Calculated properties

With DFT (r2SCAN), we obtain for an O atom (bonded to 2 Ga and 1 Zn; 2.87 Å from the defect) at an O vacancy holding one H (charge +1; as H on metal; the missing O was bonded to 2 Ga and 1 Zn; nearest metals Ga at 1.8 Å, Ga at 1.9 Å, Zn at 2.2 Å, Ga at 2.9 Å and Zn at 3.4 Å) in amorphous In-Ga-Zn oxide (In:Ga:Zn = 1:3:2) (remark: such values missed their lab check; a learned potential made the glass) a quadrupole coupling C_Q of ¹⁷O of 5.62 MHz and a field-gradient asymmetry η of 0.63.
With HSE06 on r2SCAN geometries, we obtain for an O atom (bonded to 3 Ga; 2.37 Å from the defect) at an O vacancy holding two H (charge +2; as one H on metal and a hydroxyl; the missing O was bonded to 1 In, 1 Ga and 2 Zn; nearest metals Zn at 1.9 Å, Zn at 2.0 Å, Ga at 2.2 Å, In at 2.4 Å and Ga at 3.5 Å) in a-In–Ga–Zn–O with cation ratio In:Ga:Zn = 1:4:1 (remark: such values missed their lab check; a learned potential made the glass; the structure isn't a minimum in HSE06) a quadrupole coupling C_Q of ¹⁷O of 6.33 MHz.
Calculations on an O atom (bonded to 1 In and 3 Zn; 3.55 Å from the defect) at an O vacancy (charge 0; the missing O was bonded to 3 In and 1 Zn; nearest metals Zn at 1.6 Å, In at 2.1 Å, In at 2.3 Å, In at 2.8 Å and In at 2.9 Å) in a-In–Ga–Zn–O with cation ratio In:Ga:Zn = 5:1:6 with HSE06 on r2SCAN geometries (remark: such values missed their lab check; a learned potential made the glass) yield a quadrupole coupling C_Q of ¹⁷O of -1.87 MHz.
Calculations on an O atom (bonded to 2 In and 1 Ga; 3.19 Å from the defect) at an O vacancy (charge +2; the missing O was bonded to 3 In; nearest metals In at 2.2 Å, In at 2.3 Å, In at 2.4 Å, Ga at 3.6 Å and Ga at 3.8 Å) in amorphous In-Ga oxide (In:Ga = 3:1) with LAK on r2SCAN geometries (remark: such values missed their lab check; a learned potential made the glass; includes a lasting rearrangement of the glass) yield a quadrupole coupling C_Q of ¹⁷O of 4.44 MHz.
Calculations on an O atom (bonded to 1 In and 2 Ga; 3.30 Å from the defect) at interstitial H (charge +1; as a hydroxyl; nearest metals Ga at 2.4 Å, In at 2.6 Å, Ga at 2.7 Å, Ga at 2.9 Å and Ga at 3.0 Å) in In-Ga-O in the amorphous phase (In:Ga at. ratio 1:5) with DFT (r2SCAN) (remark: such values missed their lab check; a learned potential made the glass) yield a quadrupole coupling C_Q of ¹⁷O of 6.39 MHz and a field-gradient asymmetry η of 0.68.
Calculations on an O atom (bonded to 1 In, 1 Ga and 1 Zn; 3.12 Å from the defect) at an O vacancy (charge +2; the missing O was bonded to 2 Ga and 2 Zn; nearest metals Ga at 2.1 Å, Zn at 2.2 Å, Zn at 2.3 Å, Ga at 2.4 Å and In at 3.4 Å) in InGaZnO4 quenched into the amorphous state at 3 K ps⁻¹ with HSE06 on r2SCAN geometries (remark: such values missed their lab check; a learned potential made the glass) yield a quadrupole coupling C_Q of ¹⁷O of 5.09 MHz.
With r2SCAN with semicore states, we obtain for an O atom (bonded to 3 In and 1 Zn at 1.99 to 2.17 Å) in a-In–Ga–Zn–O with cation ratio In:Ga:Zn = 4:1:1 (pristine structure from quench run 5) (remark: such values missed their lab check; a learned potential made the glass) a quadrupole coupling C_Q of ¹⁷O of -1.37 MHz.
With LAK on r2SCAN geometries, we obtain for an O atom (bonded to 2 In and 2 Ga at 1.91 to 2.27 Å) in In-Ga-O in the amorphous phase (In:Ga at. ratio 1:2) (pristine structure from quench run 7) (remark: such values missed their lab check; a learned potential made the glass) a quadrupole coupling C_Q of ¹⁷O of -3.23 MHz.
With DFT (r2SCAN), we obtain for an O atom (bonded to 1 Ga and 3 Zn; 3.21 Å from the defect) at an O vacancy (charge 0; the missing O was bonded to 1 Ga and 3 Zn; nearest metals Ga at 1.6 Å, Zn at 1.6 Å, Zn at 2.1 Å, Zn at 2.4 Å and Ga at 3.4 Å) in a-In–Ga–Zn–O with cation ratio In:Ga:Zn = 1:3:6 (remark: such values missed their lab check; a learned potential made the glass) a quadrupole coupling C_Q of ¹⁷O of 2.70 MHz and a field-gradient asymmetry η of 0.54.
With HSE06 on r2SCAN geometries, we obtain for an O atom (bonded to 2 In and 1 Ga; 3.21 Å from the defect) at interstitial H (charge -1; as H on metal; nearest metals In at 1.8 Å, In at 2.7 Å, Zn at 2.8 Å, Zn at 2.9 Å and Zn at 3.5 Å) in a-In–Ga–Zn–O with cation ratio In:Ga:Zn = 2:1:1 (remark: such values missed their lab check; a learned potential made the glass; usually not the lowest form at this charge) a quadrupole coupling C_Q of ¹⁷O of 5.70 MHz.
With DFT (r2SCAN), we obtain for an O atom (bonded to 3 In; 3.01 Å from the defect) at interstitial H (charge -1; as a hydroxyl; nearest metals In at 2.7 Å, In at 2.8 Å, In at 2.8 Å, In at 3.0 Å and In at 3.0 Å) in a-In–Ga–Zn–O with cation ratio In:Ga:Zn = 10:1:1 (remark: such values missed their lab check; a learned potential made the glass; metals trap two of the electrons, and in HSE06 such forms are almost never as stable as charge +1; includes a lasting rearrangement of the glass) a quadrupole coupling C_Q of ¹⁷O of 4.82 MHz and a field-gradient asymmetry η of 0.08.
With DFT (r2SCAN), we obtain for an O atom (bonded to 1 Ga and 2 Zn; to 1 Ga and 3 Zn without the defect; 3.06 Å from the defect) at an O vacancy with one H 2.8 Å away (charge -1; as H on metal; the missing O was bonded to 1 Ga and 2 Zn; the metals nearest to the vacant site are Zn at 1.5 Å, Ga at 1.6 Å, Zn at 1.9 Å, Zn at 3.2 Å and Zn at 3.5 Å) in amorphous Ga-Zn oxide (Ga:Zn = 1:5) (remark: such values missed their lab check; a learned potential made the glass; metals trap two of the electrons, and in HSE06 such forms are almost never as stable as charge +1) a quadrupole coupling C_Q of ¹⁷O of 5.14 MHz and a field-gradient asymmetry η of 0.39.
With HSE06 on r2SCAN geometries, we obtain for an O atom (bonded to 4 In and 1 Zn; 3.38 Å from the defect) at interstitial H (charge +1; as a hydroxyl; nearest metals Zn at 2.4 Å, Zn at 2.5 Å, In at 2.6 Å, Zn at 2.6 Å and Zn at 3.0 Å) in In-Zn-O in the amorphous phase (In:Zn at. ratio 2:1) (remark: such values missed their lab check; a learned potential made the glass; the sign means little, as η is near 1) a quadrupole coupling C_Q of ¹⁷O of -1.14 MHz.
With LAK on r2SCAN geometries, we obtain for an O atom (bonded to 3 Ga at 1.89 to 1.91 Å) in amorphous Ga-Zn oxide (Ga:Zn = 1:1) (defect-free, quenched sample 5) (remark: such values missed their lab check; a learned potential made the glass) a quadrupole coupling C_Q of ¹⁷O of 4.78 MHz.
Calculations on an O atom (bonded to 2 Ga and 1 Zn at 1.81 to 1.98 Å) in amorphous In-Ga-Zn oxide (In:Ga:Zn = 2:1:2) (defect-free, quenched sample 5) with LAK on r2SCAN geometries (remark: such values missed their lab check; a learned potential made the glass; the sign means little, as η is near 1) yield a quadrupole coupling C_Q of ¹⁷O of -4.37 MHz.
Calculations on an O atom (bonded to 4 In; 2.75 Å from the defect) at an O vacancy holding two H (charge +2; as one H on metal and a hydroxyl; the missing O was bonded to 2 In, 1 Ga and 1 Zn; nearest metals Zn at 2.0 Å, In at 2.2 Å, In at 2.3 Å, Ga at 2.5 Å and In at 3.4 Å) in amorphous In-Ga-Zn oxide (In:Ga:Zn = 1:2:1) with HSE06 on r2SCAN geometries (remark: such values missed their lab check; a learned potential made the glass) yield a quadrupole coupling C_Q of ¹⁷O of -2.53 MHz.